{"formula": "Ni2Al3", "sg": "P-3m1, no. 164", "case": "vacancy-assisted Zr migration, on Al's site, paired with a vacancy of Al, rich limits set by the pure elements or spontaneous vacancies, ignoring other compounds", "xc": "optB86b-vdW on r²SCAN geometries", "remark": "the same calculation in r2SCAN missed its lab check; an upper bound; diffusion in real samples may be far faster", "activation energy of diffusion with equilibrium vacancies, Ni-rich [eV]": 2.35, "activation energy of diffusion with equilibrium vacancies, Al-rich [eV]": 3.38}
{"formula": "TiC", "sg": "Fm-3m", "case": "Ga migration by the vacancy mechanism, on C's site, paired with a vacancy of C, rich limits set by the pure elements or spontaneous vacancies, ignoring other compounds", "xc": "r2SCAN", "remark": "this method missed its lab check; diffusion in real samples may be far faster", "activation energy of diffusion with equilibrium vacancies, Ti-rich [eV]": 2.61, "activation energy of diffusion with equilibrium vacancies, C-rich [eV]": 3.41}
{"formula": "gold dialuminide", "sg": "Fm-3m, no. 225", "case": "vacancy-assisted Sc migration, on Al's site, paired with a vacancy of Al, rich limits set by the pure elements or spontaneous vacancies, ignoring other compounds", "xc": "PBEsol on r²SCAN geometries", "remark": "the same calculation in r2SCAN missed its lab check; diffusion in real samples may be far faster", "activation energy of diffusion with equilibrium vacancies, Au-rich [eV]": 2.08, "activation energy of diffusion with equilibrium vacancies, Al-rich [eV]": 2.76}
{"formula": "Mo3Al", "sg": "Pm-3n, no. 223", "case": "vacancy-assisted Ta migration, on Mo's site, paired with a vacancy of Mo, rich limits set by the pure elements or spontaneous vacancies, ignoring other compounds", "xc": "optB86b-vdW on r²SCAN geometries", "remark": "the same calculation in r2SCAN missed its lab check; an upper bound; diffusion in real samples may be far faster", "activation energy of diffusion with equilibrium vacancies, Mo-rich [eV]": 6.60, "activation energy of diffusion with equilibrium vacancies, Al-rich [eV]": 6.30}
{"formula": "niobium(III) nitride", "sg": "P-6m2, no. 187", "case": "vacancy-assisted Bi migration, on Nb's site, paired with a vacancy of Nb, rich limits set by the pure elements or spontaneous vacancies, ignoring other compounds", "xc": "PBEsol on r²SCAN geometries", "remark": "the same calculation in r2SCAN missed its lab check; diffusion in real samples may be far faster", "activation energy of diffusion with equilibrium vacancies, Nb-rich [eV]": 6.26, "activation energy of diffusion with equilibrium vacancies, N-rich [eV]": 3.60}
{"formula": "tantalum disilicide", "sg": "P6222, no. 180", "case": "vacancy-assisted Cd migration, on Si's site, paired with a vacancy of Si, rich limits set by the pure elements or spontaneous vacancies, ignoring other compounds", "xc": "PBEsol on r²SCAN geometries", "remark": "the same calculation in r2SCAN missed its lab check; diffusion in real samples may be far faster", "activation energy of diffusion with equilibrium vacancies, Ta-rich [eV]": 2.26, "activation energy of diffusion with equilibrium vacancies, Si-rich [eV]": 3.13}
{"formula": "TiSi", "sg": "Pnma", "case": "Au migration by the vacancy mechanism, on Ti's site, paired with a vacancy of Ti, axes b < c < a, rich limits set by the pure elements or spontaneous vacancies, ignoring other compounds", "xc": "optB86b-vdW on r²SCAN geometries", "remark": "the same calculation in r2SCAN missed its lab check; diffusion in real samples may be far faster", "activation energy of diffusion with equilibrium vacancies, Ti-rich [eV]": 5.97, "activation energy of diffusion with equilibrium vacancies, Si-rich [eV]": 4.42}
{"formula": "OsAl", "sg": "Pm-3m, no. 221", "case": "vacancy-assisted Au migration, on Os's site, paired with a vacancy of Os, rich limits set by the pure elements or spontaneous vacancies, ignoring other compounds", "xc": "PBEsol on r²SCAN geometries", "remark": "the same calculation in r2SCAN missed its lab check; an upper bound; diffusion in real samples may be far faster", "activation energy of diffusion with equilibrium vacancies, Os-rich [eV]": 4.38, "activation energy of diffusion with equilibrium vacancies, Al-rich [eV]": 3.67}
{"formula": "Ni3Si", "sg": "Pm-3m", "case": "Zn migration by the vacancy mechanism, on Ni's site, paired with a vacancy of Ni, rich limits set by the pure elements or spontaneous vacancies, ignoring other compounds", "xc": "PBEsol on r²SCAN geometries", "remark": "the same calculation in r2SCAN missed its lab check; an upper bound; diffusion in real samples may be far faster", "activation energy of diffusion with equilibrium vacancies, Ni-rich [eV]": 2.65, "activation energy of diffusion with equilibrium vacancies, Si-rich [eV]": 1.94}
{"formula": "zirconium(IV) carbide", "sg": "Fm-3m, no. 225", "case": "vacancy-assisted Rh migration, on Zr's site, paired with a vacancy of Zr, rich limits set by the pure elements or spontaneous vacancies, ignoring other compounds", "xc": "optB86b-vdW on r²SCAN geometries", "remark": "the same calculation in r2SCAN missed its lab check; a lower path may be missing; diffusion in real samples may be far faster", "activation energy of diffusion with equilibrium vacancies, Zr-rich [eV]": 11.04, "activation energy of diffusion with equilibrium vacancies, C-rich [eV]": 9.85}
{"formula": "Re", "sg": "P63/mmc", "case": "Zn migration by the vacancy mechanism, on Re's site, paired with a vacancy of Re", "xc": "PBEsol on r²SCAN geometries", "remark": "the same calculation in r2SCAN missed its lab check on differences between solutes", "intrinsic diffusion activation energy (equilibrium vacancies) [eV]": 5.12, "diffusion activation energy at constant vacancy concentration [eV]": 1.62}
{"formula": "Ti", "sg": "P63/mmc", "case": "Na migration by the vacancy mechanism, on Ti's site, paired with a vacancy of Ti", "xc": "RPBE on r²SCAN geometries", "remark": "the same calculation in r2SCAN missed its lab check on differences between solutes; a structure wasn't relaxed in its final electronic state", "intrinsic diffusion activation energy (equilibrium vacancies) [eV]": 2.45, "diffusion activation energy at constant vacancy concentration [eV]": 0.36}
{"formula": "HfN", "sg": "Fm-3m", "case": "Cd migration by the vacancy mechanism, on Hf's site, paired with a vacancy of Hf, rich limits set by the pure elements or spontaneous vacancies, ignoring other compounds", "xc": "PBEsol on r²SCAN geometries", "remark": "the same calculation in r2SCAN missed its lab check; diffusion in real samples may be far faster", "activation energy of diffusion with equilibrium vacancies, Hf-rich [eV]": 6.23, "activation energy of diffusion with equilibrium vacancies, N-rich [eV]": 4.33}
{"formula": "scandium trialuminide", "sg": "Pm-3m, no. 221", "case": "vacancy-assisted Zr migration, starting from Zr on Al's site and a vacancy of Al, whose lowest pair has Zr moved to Sc's site, rich limits set by the pure elements or spontaneous vacancies, ignoring other compounds", "xc": "r2SCAN", "remark": "this method missed its lab check; an upper bound; diffusion in real samples may be far faster", "activation energy of diffusion with equilibrium vacancies, Al-rich [eV]": 2.59, "activation energy of diffusion with equilibrium vacancies, Sc-rich [eV]": 1.93}
{"formula": "vanadium(III) nitride", "sg": "P-6m2, no. 187", "case": "vacancy-assisted In migration, starting from In on N's site and a vacancy of N, whose lowest pair has In moved to V's site, rich limits set by the pure elements or spontaneous vacancies, ignoring other compounds", "xc": "optB86b-vdW on r²SCAN geometries", "remark": "the same calculation in r2SCAN missed its lab check; a structure wasn't relaxed in its final electronic state; an upper bound; diffusion in real samples may be far faster", "activation energy of diffusion with equilibrium vacancies, V-rich [eV]": 3.54, "activation energy of diffusion with equilibrium vacancies, N-rich [eV]": 6.28}
{"formula": "molybdenum monophosphide", "sg": "P-6m2, no. 187", "case": "vacancy-assisted Bi migration, on Mo's site, paired with a vacancy of Mo, rich limits set by the pure elements or spontaneous vacancies, ignoring other compounds", "xc": "optB86b-vdW on r²SCAN geometries", "remark": "the same calculation in r2SCAN missed its lab check; a structure wasn't relaxed in its final electronic state; a saddle isn't fully relaxed; an upper bound; diffusion in real samples may be far faster", "activation energy of diffusion with equilibrium vacancies, Mo-rich [eV]": 5.73, "activation energy of diffusion with equilibrium vacancies, P-rich [eV]": 4.36}